First-principles data

[r2SCAN molecular dynamics] clean β-Ga2O3 (010) surface after reconstruction, recoil ejection of Ga from the surface, kick 25° from the outward normal at a random open azimuth to the Ga atom, which has 4 Ga-O bonds to the surface and lies 0.29 Å below the highest atom, 1.37 nm² cell at 0 K (remark: not checked against measurements): outward kinetic energy of the emitted gallium atom far from the surface, estimated for a recoil of 15.52 eV = 0.71 eV, outward kinetic energy of the emitted gallium atom far from the surface, estimated for a recoil of 17.61 eV = 2.75 eV